Simulation summary

Sc<sub>5</sub>Cu<sub>4</sub>Au (P4/mmm, no. 123) was studied in r2SCAN meta-GGA, where its bare Drude plasma energy equals 4.99 eV, its minimum unscreened plasma energy over polarizations equals 4.17 eV, its lowest plasmon energy equals 12.74 eV, its LSPR quality factor −ε′/ε″ (λ = 633 nm) equals 0.49, its solar absorptance α<sub>s</sub> (opaque) equals 40 % and its luminous transmittance of a 10 nm thick film equals 55 %.
Within r²SCAN+rVV10, C<sub>10</sub>H<sub>4</sub>N<sub>2</sub>S<sub>2</sub> (P-1, no. 2) is found to have a G of 5.4 GPa, a modulus of elasticity of 14.4 GPa, a negative ratio of transverse to axial strain of 0.34, a mass per unit volume of 1.64 g cm⁻³, a bulk modulus −V(∂P/∂V) of 12.8 GPa and a universal anisotropic index of 7.9.